First-principles data

Formula & Symmetry & Theory & Optical dielectric constant calculated with r2SCAN & expt. \\
\hline
MgS & F-43m & DFT-r2SCAN & 3.76 & MgS (rock-salt, Fm-3m): electronic permittivity 5.11 \\
CaHfO3 & R3c & DFT-r2SCAN & 3.99 & - \\
lutetium borate (LuBO$_3$) & #144 & DFT-r2SCAN & 3.46 & - \\
CsRb$_2$LuNb$_2$O$_8$ & #164 & DFT-r2SCAN & 3.14 & - \\
LaY2BiTa2O12 & P2/c & DFT-r2SCAN & 4.57 & - \\
tetragonal inverse spinel magnesium orthostannate & - & DFT-r2SCAN & 3.25 & - \\
calcium zirconate (CaZrO$_3$) & #148 & DFT-r2SCAN & 3.82 & - \\
Li$_2$Mg$_5$S$_6$ & #137 & DFT-r2SCAN & 3.75 & - \\
Na$_4$Mg$_3$CdZn$_4$Al$_4$S$_{16}$ & #82 & DFT-r2SCAN & 4.24 & - \\
diboron tetrafluoride (B$_2$F$_4$) & #14 & DFT-r2SCAN & 1.92 & - \\
GaAl$_3$N$_4$ & #215 & DFT-r2SCAN & 4.53 & - \\
Li4TeO5 & I4/m & DFT-r2SCAN & 3.31 & - \\